First-principles data

1. Ca1 Lu2 O4 (Fd$\bar{3}$m, cubic): G0W0 from r2SCAN theoretical difference between the direct and fundamental G0W0 band gaps without excitonic effects 0.14 eV
2. Ba1 H1 Mg1 P1 (P4/nmm, tetragonal): G0W0 from r2SCAN theoretical difference between the direct and fundamental G0W0 band gaps without excitonic effects 0.04 eV
3. β-diboron trioxide (Cmc2$_{1}$, orthorhombic): G0W0 from r2SCAN theoretical difference between the direct and fundamental G0W0 band gaps without excitonic effects 0.27 eV
4. Cl4 Mg2 Na3 P1 (R$\bar{3}$m, rhombohedral): G0W0 from r2SCAN theoretical difference between the direct and fundamental G0W0 band gaps without excitonic effects 0.29 eV